DFT results

* half-Heusler ZrIrSb: the study of doping limits (r2SCAN, against HSE06's band edges) p-type dopability limit above the valence band edge -0.47 eV, n-type doping limit below the CBM 0.09 eV
* Er6PtBr10 [P-1]: the study of doping limits (r2SCAN+rVV10, against HSE06's band edges) p-type dopability limit above the valence band edge -0.71 eV
* SbO(PO4) [C2/c]: the study of doping limits (r2SCAN+rVV10, against HSE06's band edges) p-type dopability limit above the valence band edge 1.08 eV, n-type doping limit below the CBM -0.74 eV